Calculated properties

With MS2, we obtain for the lead mercury selenide PbHgSe2 (space group No. 115) a formation enthalpy of -0.19 eV/atom. With DFT (PBE), we obtain for NbZrTaO6 (space group P3m1) a formation enthalpy of -2.67 eV/atom. With DFT-LDA, we obtain for copper dioxide (CuO2) (space group No. 227) (remark: doubtful: it includes the strain energy of another functional's geometry) a formation enthalpy of -0.19 eV/atom. With DFT (PBE), we obtain for the Ba-Sr-Bi compound BaSrBi (space group No. 44) a formation enthalpy of -0.76 eV/atom. With r2SCAN+D3(BJ), we obtain for the tin silicide SnSi2 (space group No. 139) a formation enthalpy of 0.53 eV/atom. With DFT (PBE), we obtain for LaSbTi2O6 (space group No. 146) a formation enthalpy of -2.60 eV/atom. Calculations on the vanadium hafnium sulfide VHfS4 (space group No. 10) with r2SCAN+D3(BJ)-ATM (remark: doubtful: it includes the strain energy of another functional's geometry) yield a formation enthalpy of -1.42 eV/atom. With DFT-LDA, we obtain for the Fe-Ir-Pt compound FeIrPt2 (space group No. 225) (remark: doubtful: it includes the strain energy of another functional's geometry) a formation enthalpy of 0.32 eV/atom. With DFT-LDA, we obtain for MoNbSe3Te (space group No. 156) (remark: doubtful: it includes the strain energy of another functional's geometry) a formation enthalpy of -0.65 eV/atom. With DFT-LDA, we obtain for MgSnGe2As4 (space group Cm) a formation enthalpy of 0.10 eV/atom. Calculations on W2TaMoP4 (space group P-6m2) with PW91 (remark: doubtful: it includes the strain energy of another functional's geometry) yield a formation enthalpy of -0.61 eV/atom. With PET-MAD-S 1.6 (machine-learned potential), we obtain for AlBP2 (space group No. 160) a formation enthalpy of -0.34 eV/atom. Calculations on In2PAs (space group No. 122) with DFT (PBEsol) yield a formation enthalpy of -0.20 eV/atom. With DFT (PBE), we obtain for Ni4GeSi (space group No. 187) a formation enthalpy of -0.37 eV/atom. With DFT-LDA, we obtain for rhenium ditelluride (ReTe2) (space group No. 205) (remark: doubtful: it includes the strain energy of another functional's geometry) a formation enthalpy of 0.20 eV/atom. Measurements on GaAs (F-43m) find a formation enthalpy of -71 kJ/mol (298 K). Calculations on wurtzite GaAs (space group P63mc) with DFT-LDA yield a formation enthalpy of -0.31 eV/atom. With DFT (PBEsol), we obtain for Hf2SnSiO8 (space group No. 71) a formation enthalpy of -2.87 eV/atom. Calculations on Si3C2Ge (space group No. 156) with DFT (PBE) yield a formation enthalpy of 0.20 eV/atom. Calculations on the magnesium nickel oxide MgNi11O16 (space group No. 21) with PBE+U yield a formation enthalpy of -1.15 eV/atom. Calculations on SnHfSi2O8 (space group No. 3) with r2SCAN meta-GGA yield a formation enthalpy of -2.71 eV/atom. With PBE+D3(BJ), we obtain for SnTiS2Se2 (space group No. 156) a formation enthalpy of -0.81 eV/atom. With DFT (PBE), we obtain for an isolated sheet of NbTaS2Se2 a formation enthalpy of -0.95 eV/atom. With DFT (PBEsol), we obtain for the barium lanthanum silver oxide Ba2LaAg5O6 (space group No. 12) a formation enthalpy of -1.40 eV/atom. With optB88-vdW, we obtain for 1T-iridium ditelluride (remark: doubtful: it includes the strain energy of another functional's geometry) a formation enthalpy of -0.17 eV/atom.